DFT results

Calculations on the elementary step TaBr5* → TaBr4* + Br* on Al3Ta(110) (Al termination) with CH3CH(CH2)CH3 pre-adsorbed at 3.6 per nm² (surface cell area 1.4 nm²) with rev-vdW-DF2 (remark: the layer rearranges into a higher form than its reference, and a lower one may exist) yield a stretched Ta-Br bond length in the TS geometry (bond breaking) of 3.84 Å, a modulus of the imaginary harmonic frequency of the transition structure on a rigid slab of 15 1/cm, a net charge on the adsorbate at the saddle point (Bader partitioning) of -0.62 e and a ΔZPE‡ (forward) of -0.01 eV.